Within r²SCAN molecular dynamics, a lattice Al atom given an initial recoil energy in AlAs (aluminium arsenide) (space group F-43m) (bonded to 4 As, 144-atom cell at 0 K, kicked along [-1 -0.72 0.65], 11° from pointing at a bonded neighbour, on a line that passes 0.5 Å from the As atom 2.4 Å ahead) (remark: not checked against measurements; from the kinematics of one head-on collision with a free atom) is found to have a minimum H ion energy to give the threshold recoil (for any lasting damage) of 156 eV, a minimum He ion energy to give the threshold recoil (for any lasting damage) of 48.0 eV, a minimum B ion energy to give the threshold recoil (for any lasting damage) of 26.4 eV, a minimum F ion energy to give the threshold recoil (for any lasting damage) of 22.3 eV, a minimum Ar ion energy to give the threshold recoil (for any lasting damage) of 22.4 eV and a minimum As ion energy to give the threshold recoil (for any lasting damage) of 27.7 eV.